Crystal & Space group & Case & Method & Remark & Result \\
\hline
ζ-niobium pentoxide & - & Na in an interstitial position (Na_i) & hybrid DFT (HSE06) & a lower state may be missing; a further charge may be stable; this method missed its lab check & highest stable charge 1 e; lowest stable charge 0.00 e \\
CoSi & P213 & O trapped at a vacancy of Si, O next to 1 Si and 3 Co, including the vacancy's formation, O taken from H2O with release of H2, removed Si referred to the pure element & RPBE on rescaled r2SCAN geometries & not checked against measurements & solution energy (without zero-point energy) 4.46 eV; solution energy (with zero-point energy from r2SCAN) 4.26 eV \\
amorphous SiO2 with 4.1 OH per nm² & - & surface O atom (bonded to 2 Si, and to Hf of the adsorbate; 2.3 Å below the adsorbate-free surface's top heavy atom) beside intact adsorbed Hf(OMe)4, coverage 0.69 per nm² & r2SCAN ΔSCF on r2SCAN+rVV10 geometries & its lab check passed, but had no case like this; one small patch, and a learned potential made the glass; the surface is metastable, as it has a lower form & core-level O 1s binding energy (from the vacuum level of the adsorbate-free surface, calibrated to one measured line) 538.30 eV; core-level O 1s binding-energy shift (relative to the substrate's own line) 0.10 eV; initial-state part of the O 1s shift (relative to the substrate's own line) 0.44 eV; final-state (screening) part of the O 1s shift (relative to the substrate's own line) -0.34 eV \\
gas-phase reaction Al(NEt2)3 + NH3 → Al(NH2)(NEt2)2 + HNEt2 & - & - & ωB97M-V//PBE0-D3(BJ) & not checked against measurements; the saddle lies below the separated products; the reactants first form a complex; the barrier from the reactants' complex may be much higher & activation enthalpy at 298 K (one step, from separated reactants) -30.0 kJ/mol; Gibbs energy of activation at 298 K and 1 bar (one step, from separated reactants) 21 kJ/mol; Gibbs energy of activation at 500 K and 1 bar (one step, from separated reactants) 55 kJ/mol; Gibbs energy of activation at 700 K and 1 bar (one step, from separated reactants) 88 kJ/mol \\
O interstitial defect in a low-density amorphous InGaZnO4 network (5.24 g cm⁻³) & - & at a site where it rests at charge 0 as a peroxide ion, with O bonded to Zn at 2.11 Å, In at 2.21 Å, and O bonded to Ga at 1.90 Å, In at 2.25 Å, Fermi level at the conduction band minimum, against ½O2 & DD-PBE0 & a learned potential made the glass; not checked against measurements, and a related check on crystals missed; a single hole may be bound too weakly; one site in one model & formation energy (charge -1) -0.39 eV \\
gas-phase reaction HN(CH3)2 + cyclo[OSiH2OSiH2OSiH2] → CH3N(CH3)SiH2OSiH2OSiH2OH & - & second reactant: a molecular model of a siloxane ring of three Si; surface modeled: silica & r2SCAN-D4//ωB97X-D3(BJ) & not checked against measurements & activation enthalpy at 298 K (from separated reactants, singlet path) 73.3 kJ/mol \\
amorphous HfO2 with 6.7 OH per 100 Å² of surface & - & reaction O-H* + BuCHCH2 → O-(BuCHCH2·H)* (BuCHCH2 = 1-hexene), surface cell area 1.19 nm² & HSE06-D3(BJ)//r2SCAN+rVV10 & r2SCAN+rVV10 missed its lab check on barriers; one patch of a glass that a learned potential made & activation barrier (from the adsorbed state) 1.98 eV; transition-state energy (relative to the separated reactants) 0.94 eV \\
Ar–Mo pair (neutral atoms, isolated) & - & lowest-energy state found, zero impact parameter, as a function of c.m. collision energy & scalar-relativistic LDA & not checked against measurements & distance of closest approach (at 1000 eV) 0.556 Å; distance of closest approach (at 3000 eV) 0.3803 Å \\
α-alumina & R$\bar{3}$c & Bi replacing Al, charge -2, atom: O with 3 Al at 1.81 to 1.91 Å, 1 Bi at 2.15 Å and 1 O at 2.28 Å, 2.2 Å from the defect & r2SCAN ΔSCF & such values missed their lab check & core-level O 1s binding-energy shift (relative to the perfect crystal) -1.50 eV; initial-state part of the O 1s shift (relative to the perfect crystal) -1.09 eV; final-state (screening) part of the O 1s shift (relative to the perfect crystal) -0.41 eV \\
solid Ga(C8H19Sb)(tBu)3 (C8H19Sb has SMILES C[CH2][Sb]([CH2]C)[C](C)(C)C) & - & molecular crystal, space group P21/c, 4 formula units per primitive cell & rev-vdW-DF2 & - & density 1.355 g/cm³; lattice constant along the unique axis 23.665 Å \\
Si(001)-(2×1), bare except at the reaction site & - & reaction PH2* → PH* + H* (decomposition of an adsorbed fragment; the group's H moves to a surface Si atom that is two bonds from its site, and its P atom bonds to a surface Si atom that is two bonds from its site) at the two atoms of one dimer (Si-PH2 and Si-H), 2.36 nm² supercell & r2SCAN+rVV10 & not checked against measurements; a bare dimer is flat rather than buckled in some state; its electronic state is in doubt & reaction energy -0.39 eV \\
Al (aluminum) & - & substitutional Ir atom (Ir_Al) & DFT-PBEsol & this method missed its lab check & relaxation volume -10.1 Å³; slope of the formation energy with tensile biaxial strain in the (111) plane 58 meV/%; slope of the formation energy with tensile strain under uniaxial stress along [100] 15 meV/% \\